| compound | space group | system | method | remark | ²⁹Si isotropic hyperfine coupling constant [MHz] | anisotropic HF interaction constant b for ²⁹Si (defined by A∥ = a + 2b) [MHz] |
|---|---|---|---|---|---|---|
| zircon-type HfSiO$_4$ | - | scandium on the hafnium site (ScHf), charge 0, spin 1/2, about C1 symmetry, nucleus: Si with 4 O at 1.59 to 1.67 Å, 1.67 Å from the atom with the most spin | PBEsol on HSE06 geometries | a lower, rearranged state exists; the isotropic part lacks core polarization | 16.8 | -0.45 |
| 3C-SiC | F$\bar{4}$3m | copper on the silicon site (CuSi), 3C polytype, charge -1, spin 1, about C3v symmetry, nucleus: Si with 4 C at 1.86 to 1.90 Å, 3.06 Å from the atom with the most spin, mean of 6 alike | PBEsol on HSE06 geometries | the isotropic part lacks core polarization | 2.36 | -0.61 |
| diamond cubic Si | Fd-3m | Bi on Si's site next to C on Si's site, charge 0, spin 1/2, about C3v symmetry, nucleus: Si with 4 Si at 2.35 to 2.36 Å, 3.45 Å from the atom with the most spin, mean of 3 alike | r²SCAN on HSE06 geometries | the isotropic part lacks core polarization | -11.9 | -0.86 |
| zinc-blende SiGe | F-43m | Zn on Si's site, an ordered alloy, charge -1, spin 1/2, about Cs symmetry, nucleus: Si with 4 Ge at 2.40 to 2.41 Å, 6.05 Å from the atom with the most spin, mean of 2 alike | r²SCAN on HSE06 geometries | probably depends on the cell's size; the isotropic part lacks core polarization | -12.4 | -3.94 |
| α-Ge | - | complex formed by hydrogen in an interstitial position and substitutional silicon (H$_\text{i}$–Si$_\text{Ge}$), at the measured lattice, charge 0, spin 1/2, about C3v symmetry, nucleus: Si with 1 H at 1.59 Å and 3 Ge at 2.37 to 2.38 Å, part of the defect, 3.32 Å from the atom with the most spin | r²SCAN on HSE06 geometries | this charge is never the stable one; probably depends on the cell's size; the isotropic part lacks core polarization | -140 | -20.9 |
| α-quartz SiO$_2$ | P3$_2$21 | complex formed by nitrogen on the oxygen site and hafnium on the silicon site (NO–HfSi), charge +1, spin 1, about C1 symmetry, nucleus: Si with 3 O at 1.59 to 1.60 Å and 1 N at 1.81 Å, 1.81 Å from the atom with the most spin | DFT-HSE06 | the isotropic part lacks core polarization | 28.8 | -0.88 |
| beta-Si$_3$N$_4$ | - | niobium on the silicon site (NbSi), charge 0, spin 1/2, about Cs symmetry, nucleus: Si with 4 N at 1.70 to 1.73 Å, 3.2 Å from the atom with the most spin | PBEsol on HSE06 geometries | the isotropic part lacks core polarization | -30.5 | -2.10 |
| Si2N2O | Cmc21 | vanadium (V, which isn't a vacancy) on Si's site, charge -1, spin 1, about C1 symmetry, nucleus: Si with 1 O at 1.63 Å and 3 N at 1.68 to 1.74 Å, 3.06 Å from the atom with the most spin | DD-PBE0 on HSE06 geometries | the isotropic part lacks core polarization | -13.1 | -0.97 |
| zircon-type ZrSiO$_4$ | - | complex formed by an oxygen monovacancy and yttrium on the zirconium site (VO–YZr), charge 0, spin 1/2, about Cs symmetry, nucleus: Si with 3 O at 1.61 to 1.62 Å, with the most spin | r²SCAN on HSE06 geometries | this charge is never the stable one; the isotropic part lacks core polarization | -556 | -42.7 |